First-principles data

At the r2SCAN+rVV10//rev-vdW-DF2 level, the reaction 1/2 [RhCl(CO)2]2(g) + 1/6 B2H6(g) → Rh(s) + 1/3 BCl3(g) + 2 CO(g) + 1/2 H2(g) (remark: this method missed its lab check, putting depositions too far uphill) shows a reaction free energy with each gas at 1 bar (200 °C) of -0.20 eV and a reaction free energy with each gas at 1 bar (300 °C) of -0.49 eV.